Calculated properties

Crystal  Symmetry  Case  Theory  Result
Al1 In2 N1 Sb2  P3m1  under an applied pressure of 2 GPa  HSE06 hybrid DFT  D(E) averaged from about 0.2 eV below to about 0.2 eV above E_F 0.115 states/eV per atom
TiNi₅P (titanium nickel phosphide)  P4/mmm  -  DFT-LDA  D(E) averaged from about 0.2 eV below to about 0.2 eV above E_F 0.519 states/eV per atom
CaCuPtSi₂ (calcium copper platinum silicide)  I4̄m2  -1.2% biaxial strain parallel to (001)  rVV10  D(E) averaged from about 0.2 eV below to about 0.2 eV above E_F 0.473 states/eV per atom; strain energy 2.280 meV/atom; average in-plane stress (tensile positive) -1.725 GPa
CuO₂ (copper oxide)  Immm  -  HSE06 hybrid DFT  D(E) averaged from about 0.2 eV below to about 0.2 eV above E_F 0.209 states/eV per atom; spin polarization near the Fermi level -100 %; largest atomic spin magnetic moment 0.334 Bohr magnetons